DFT results

A surface Al atom (bonded to 3 N, and to C of the adsorbate; 0.2 Å above the adsorbate-free surface's top heavy atom) beside reacted AlMe2Cl (split into CH3AlCl (on Al and N) and CH3 (on Al)) on clean (101̄0)-oriented AlN surface (adsorption density 1.08 nm⁻²) was studied in r2SCAN ΔSCF on r2SCAN+rVV10 geometries (remark: its lab check passed, but had no case like this; its calibration, in a metal, may not carry over; other products may be lower), where its Al 2p3/2 XPS binding energy referred to the vacuum level of the surface before adsorption and calibrated to a single measured peak equals 77.59 eV.